DFT results

## KCu3O4 in C2/m
r²SCAN results
net magnetic moment μ: 0.00 Bohr magnetons per atom

## Hf2GeN4 in Fd-3m
r²SCAN results
net magnetic moment μ: 0.00 Bohr magnetons per atom

## La6Cr6O17 in C2
r²SCAN+U results
net magnetic moment μ: 0.00 Bohr magnetons per atom

## LaMoN3 in C2/c
PBEsol results
net magnetic moment μ: 0.00 Bohr magnetons per atom